In5GaP5Sb (space group No. 25), point defect Se_P (site 3 of 5), substituted fraction x = 1/20 by DFT-r2SCAN -> lattice parameter a 4.204 Å, lattice constant b 4.230 Å, cell parameter along the c axis 17.87 Å, mean distance between the dopant and its 4 nearest neighbours 2.733 Å, relative variation of the volume per atom 1.187 %
TiV2Si6 (titanium vanadium silicide) (space group No. 21), point defect Fe_V, substituted fraction x = 1/8 by DFT-r2SCAN -> lattice parameter a 4.592 Å, lattice constant b 7.905 Å, cell parameter along the c axis 6.372 Å, mean distance between the dopant and its 10 nearest neighbours 2.579 Å, relative variation of the volume per atom -0.874 %
Sr2Pt4CuAl3 intermetallic (space group No. 115), point defect Zn_Al (4-fold site), substituted fraction x = 1/12 by DFT-r2SCAN -> lattice parameter a 4.346 Å, cell parameter along the c axis 10.23 Å, mean distance between the dopant and its 4 nearest neighbours 2.616 Å, relative variation of the volume per atom -0.051 %
hexagonal InGaO3, point defect Br_O (3-fold site), substituted fraction x = 1/18 by DFT-r2SCAN -> lattice parameter a 3.468 Å, cell parameter along the c axis 11.87 Å, mean distance between the dopant and its 3 nearest neighbours 2.394 Å, relative variation of the volume per atom 6.710 %
Zn5SSe4 (space group No. 82) by DFT-r2SCAN -> lattice parameter a 8.868 Å, cell parameter along the c axis 5.609 Å
Al2SiSe (space group No. 122), point defect As_Si, substituted fraction x = 1/8 by DFT-r2SCAN -> lattice parameter a 5.714 Å, cell parameter along the c axis 11.44 Å, mean distance between the dopant and its 4 nearest neighbours 2.472 Å, relative variation of the volume per atom -0.446 %
Li5HF4 (space group No. 166) by DFT-r2SCAN -> lattice parameter a 2.823 Å, cell parameter along the c axis 34.69 Å
stannite Cu2ZnGeS4 (space group I-42m), Bi substituting for Zn, 1 in 4 by DFT-r2SCAN -> lattice parameter a 5.408 Å, cell parameter along the c axis 10.60 Å, mean distance between the dopant and its 4 nearest neighbours 2.689 Å, relative variation of the volume per atom 4.604 %
FeCu2Ga3 intermetallic (space group No. 123) by DFT-PBEsol -> lattice parameter a 2.941 Å, cell parameter along the c axis 8.712 Å, density ρ 8.639 g/cm3, average nearest-neighbor distance ⟨dNN⟩ 2.520 Å, average nearest-neighbor distance around Fe (CN = 8) 2.468 Å
Ca3Mg2Cu2As4 (calcium magnesium copper arsenide) (space group No. 164), point defect Ag_Cu, substituted fraction x = 1/6 by DFT-r2SCAN -> lattice parameter a 4.264 Å, cell parameter along the c axis 15.05 Å, mean distance between the dopant and its 3 nearest neighbours 2.580 Å, relative variation of the volume per atom 1.279 %
Heusler NbRu2Al, point defect Bi_Nb, substituted fraction x = 1/8 by DFT-r2SCAN -> lattice parameter a 6.174 Å, mean distance between the dopant and its 8 nearest neighbours 2.702 Å, relative variation of the volume per atom 0.957 %
ScZrSnC (scandium zirconium tin carbide) (space group No. 164), point defect Nb_Sc, substituted fraction x = 1/8 by DFT-r2SCAN -> lattice parameter a 3.369 Å, cell parameter along the c axis 14.61 Å, mean distance between the dopant and its 3 nearest neighbours 2.150 Å, relative variation of the volume per atom -1.188 %
perovskite lanthanum indium oxide, point defect Rh_In, substituted fraction x = 1/8 by DFT-HSE06 -> lattice parameter a 5.914 Å, lattice constant b 8.188 Å, cell parameter along the c axis 5.692 Å, mean distance between the dopant and its 6 nearest neighbours 2.078 Å, relative variation of the volume per atom -1.518 %
WMoCu2Al8 intermetallic (space group No. 149), point defect Zn_Al (next to 6 Al, 3 Cu and 3 W), substituted fraction x = 1/24 by DFT-r2SCAN -> lattice parameter a 4.888 Å, cell parameter along the c axis 8.498 Å, mean distance between the dopant and its 12 nearest neighbours 2.738 Å, relative variation of the volume per atom -0.088 %
hafnium(II) oxide (space group No. 189) by DFT-r2SCAN -> lattice parameter a 5.209 Å, cell parameter along the c axis 3.176 Å, density ρ 12.98 g/cm3, average nearest-neighbor distance ⟨dNN⟩ 2.161 Å, average nearest-neighbor distance around Hf (CN = 3) 2.200 Å
AgZn2AlS4 (silver zinc aluminum sulfide) (space group No. 121), point defect Hg_Al, substituted fraction x = 1/4 by DFT-r2SCAN -> lattice parameter a 5.510 Å, cell parameter along the c axis 10.93 Å, mean distance between the dopant and its 4 nearest neighbours 2.506 Å, relative variation of the volume per atom 1.825 %